compound & symmetry & case & functional & work function [eV] & experiment \\
\hline
orthorhombic Hf$_{8}$N(100) & No. 58 & - & DFT-r2SCAN & 4.4 & - \\
cubic CaB$_{6}$(211) & No. 221 & - & DFT-r2SCAN & 4.2 & CaB6 (Pm-3m): work function 2.86 eV (thermionic emitter) \\
orthorhombic AlCa$_{5}$SiSb(100) & No. 46 & - & DFT-r2SCAN & 3.7 & - \\
orthorhombic IrY$_{3}$O(132) & No. 63 & - & DFT-r2SCAN & 3.0 & - \\
ZrNiGe & Pnma & (101) surface, no spin & r2SCAN+rVV10 & 3.6 & - \\
tetragonal FeTcTi$_{2}$(114) & No. 123 & - & DFT-r2SCAN & 3.8 & - \\
NaY2S3 & P-3m1 & (0001) surface & DFT-PBEsol & 1.3 & - \\
hexagonal InPtMg$_{2}$(0001) & No. 194 & - & DFT-r2SCAN & 3.3 & - \\